With HSE06 (relaxed in HSE06), we obtain for H_O (one H on an O site) in amorphous In-Si-Zn oxide with In:Si:Zn = 3:1:2 (average over sites) (remark: a learned potential made the glass; not checked against measurements; the RPA puts such levels lower in energy; some of its traps are shallow in r2SCAN, and may ionise in a larger cell; at some sites another trap is over 1 eV lower) a transition level (+/-) below E_c of -0.56 eV and an energy separation E_C − E_T for the +1/-1 transition, each charge state having made any downhill hop of -0.74 eV. Calculations on a-In₂O₃:O_i (average over sites) with HSE06 (remark: a learned potential made the glass; not checked against measurements, and a related check on crystals missed; the RPA puts such levels lower in energy) yield a transition level (0/2-) below E_c of 0.59 eV. Calculations on O interstitial in low-density amorphous InGaZnO₄ (5.53 g/cm³) (at a site where it rests at charge 0 as a peroxide ion, with O bonded to Ga at 1.86 Å, and O bonded to Zn at 2.12 Å, Zn at 2.14 Å, In at 2.22 Å) with HISS (remark: a learned potential made the glass; not checked against measurements, and a related check on crystals missed; a single hole may be bound too weakly; one site in one model) yield an acceptor level (0/-) below E_c of 1.15 eV and an acceptor level (0/-) above E_v of 2.41 eV. Calculations on O_i in a-In-Ga-O (In:Ga = 2:1) (site hosting a peroxide anion at net defect charge 0, cation–O distances 1.92 Å (Ga) and 2.18 Å (In) for one atom, 2.15 and 2.26 Å (both In) for the other) with DD-PBE0 (remark: a learned potential made the glass; not checked against measurements, and a related check on crystals missed; a single hole may be bound too weakly; one site in one model) yield an acceptor level (0/-) below E_c of 0.67 eV, a double acceptor level (-/2-) below E_c of 1.61 eV, an acceptor level (0/-) above E_v of 2.55 eV and a double acceptor level (-/2-) above E_v of 1.61 eV. Calculations on substitutional N on the O site in amorphous In-Ga-O (In:Ga = 1:5) (average over sites) with HSE06 (relaxed in HSE06) (remark: a learned potential made the glass; not checked against measurements, and a related check on crystals missed; the RPA puts such levels lower in energy) yield a transition level (+/-) below E_c of 1.23 eV. With DD-RSH-CAM, we obtain for Au on Mo's site in 2H-MoS2 [P63/mmc] (remark: spin-orbit coupling matters here, and is left out; less sure for a partly filled d or f shell; a charge may not be stable; a lower state may be missing) a double acceptor level (-/2-) below E_c of 0.12 eV. With HSE06 (relaxed in HSE06), we obtain for interstitial O in amorphous In-Zn oxide (In:Zn = 1:3) (mean over sites) (remark: a learned potential made the glass; not checked against measurements, and a related check on crystals missed) an acceptor level (0/-) below E_c of 0.16 eV. Calculations on H_i in a-In-Hf-O (In:Hf = 5:1) (average over sites) with HSE06 (remark: a learned potential made the glass; not checked against measurements; the RPA puts such levels lower in energy) yield an E_CBM − ε(+1/-1) (hydride only for q = -1) of -0.89 eV. Calculations on interstitial O in amorphous In-Zn oxide (In:Zn = 1:1) (at a site where it rests at charge 0 as a peroxide ion, with O bonded to Zn at 1.96 Å, Zn at 2.09 Å, and O bonded to Zn at 2.06 Å, In at 2.13 Å) with HSE06 (relaxed in HSE06) (remark: a learned potential made the glass; not checked against measurements, and a related check on crystals missed; one site in one model) yield an acceptor level (0/-) below E_c of 0.12 eV, a double acceptor level (-/2-) below E_c of 0.90 eV, a transition level (0/2-) above E_v of 1.43 eV, an acceptor level (0/-) above E_v of 1.83 eV and a double acceptor level (-/2-) above E_v of 1.04 eV. With r2SCAN, we obtain for N on O's site in amorphous Ga-Zn oxide (Ga:Zn = 5:1) (at an O site originally bonded to Ga at 1.84 Å, Ga at 1.88 Å, Ga at 1.90 Å) (remark: a learned potential made the glass; not checked against measurements, and a related check on crystals missed; a single hole may be bound too weakly; one site in one model) a donor level (+/0) below E_c of 1.81 eV, an acceptor level (0/-) below E_c of 1.07 eV, a donor level (+/0) above E_v of 0.42 eV and an acceptor level (0/-) above E_v of 1.16 eV.